We ran MS-PBEl on Co1 Ga1 Se8 V3 (space group R3m) (remark: doubtful: the average over energy may be far from the value at the Fermi level itself, and can even change the other way) and found that its density of electronic states g(E) within roughly 0.4 eV on either side of the Fermi level is 0.321 states/eV per atom and its spin polarisation near the Fermi level is 47.12 %.
When a neutral S vacancy (site 3 of 5) in Ti2Mo2S5Te3 (space group P3m1) (36-atom cell) is calculated with HSE06, the density of electronic states g(E) within roughly 0.4 eV on either side of the Fermi level is 0.177 states/eV per atom.